DFT results

Calculations on an ordered monolayer of the thiol C12H26S (R-SH → RS* + H*, R = dodecyl, H* on a surface anion) on clean RuO2(110) (5.1 molecules/nm², 2 per cell) with BEEF-vdW on rev-vdW-DF2 geometries (remark: this kind of calculation missed its lab check; r2SCAN+rVV10's magnetism here may be an artefact; such changes were mostly too negative; a packing that reacted further is lower, so the layer may not last; without spin, though the layer may be magnetic) yield a change in work function on coating of -2.07 eV.
With ωB97M-V with measured sublimation enthalpies and rev-vdW-DF2's formation energy of the solid, we obtain for the reaction 5 Ti(CH3)Cl3(g) + 21 SiH3Cl(g) → Ti5Si3(s) + 18 SiH2Cl2(g) + 11 H2(g) + 5 CH4(g) (remark: this method missed its lab check) a reaction enthalpy at 298 K of -9.05 eV.
With r2SCAN+rVV10, we obtain for HfO2, tetragonal, S.G. P42/nmc, cation sites 3.12% Ca and 3.12% Mo (σ = 0, single SQS configuration, Hf30CaMoO64) a volume per cation site of 33.25 Å³.
With r2SCAN molecular dynamics, we obtain for the recoil ejection of SiF(OH) from the surface of rearranged form of amorphous SiO2 with OH, then modified (added HF: 0.7 per nm²) (kick along the outward normal to the group SiF(OH) as a whole, which has 2 Si-O bonds to the surface and whose Si lies 2.58 Å below the highest atom, 1.45 nm² cell at 0 K, one trajectory after a recoil of 15.68 eV, the departing fragment being the kicked atoms with any ligands that hung on them, less any that have broken away) (remark: a learned potential made the glass) a rise of the departing fragment (at 7.88 fs) of 0.52 Å, a rise of the departing fragment (at 17.37 fs) of 1.06 Å, a rise of the departing fragment (at 29.22 fs) of 1.55 Å, a rise of the departing fragment (at 46.73 fs) of 2.00 Å, a rise of the departing fragment (at 75.65 fs) of 2.51 Å and a rise of the departing fragment (at 110.39 fs) of 3.01 Å.